Simulation summary

Within r²SCAN, SrMnIn₄ in Cmcm, No. 63 is found to have a modulus of the manganese nuclear quadrupole coupling e²Qq/h of 11.2 MHz and a highest-frequency Mn NQR line of 3.11 MHz.
Cr2GeC MAX phase in P63/mmc was studied in r²SCAN, where its modulus of the germanium nuclear quadrupole coupling e²Qq/h equals 91.2 MHz, its highest-frequency Ge NQR line equals 15.2 MHz, its zz component of the C electric-field-gradient tensor in its principal axis system equals 0.22 ×10²¹ V/m² and its carbon electric field gradient (EFG) asymmetry parameter equals 0.00.
CuAu₆Al in Cmmm, No. 65 was studied in r²SCAN, where its modulus of the aluminum nuclear quadrupole coupling e²Qq/h equals 6.02 MHz and its highest-frequency Al NQR line equals 1.81 MHz.
Hg5O4Br2 in Ibam was studied in r²SCAN, where its modulus of the bromine nuclear quadrupole coupling e²Qq/h equals 42.1 MHz and its highest-frequency Br NQR line equals 22.5 MHz.
NiRuAs4 in P2/m was studied in r²SCAN, where its modulus of the ruthenium nuclear quadrupole coupling e²Qq/h equals 149 MHz and its highest-frequency Ru NQR line equals 41.6 MHz.
NH₄CsI₂ in I4₁/amd, No. 141 was studied in r2SCAN+rVV10, where its modulus of the nitrogen nuclear quadrupole coupling e²Qq/h equals 0.141 MHz, its highest-frequency N NQR line equals 0.106 MHz, its zz component of the H electric-field-gradient tensor in its principal axis system equals 3.11 ×10²¹ V/m², its hydrogen electric field gradient (EFG) asymmetry parameter equals 0.02, its modulus of the hydrogen nuclear quadrupole coupling e²Qq/h equals 0.215 MHz and its highest-frequency H NQR line equals 0.162 MHz.
BiSb₃Te₆ in R-3m, No. 166 was studied in r2SCAN+rVV10, where its modulus of the antimony nuclear quadrupole coupling e²Qq/h equals 8.51 MHz and its highest-frequency Sb NQR line equals 2.40 MHz.
Cs₂Gd₂Bi₂S in I4/mmm, No. 139 was studied in r2SCAN+rVV10, where its modulus of the gadolinium nuclear quadrupole coupling e²Qq/h equals 497 MHz, its highest-frequency Gd NQR line equals 286 MHz, its zz component of the Bi electric-field-gradient tensor in its principal axis system equals -6.75 ×10²¹ V/m², its bismuth electric field gradient (EFG) asymmetry parameter equals 0.00, its modulus of the bismuth nuclear quadrupole coupling e²Qq/h equals 68.9 MHz and its highest-frequency Bi NQR line equals 11.5 MHz.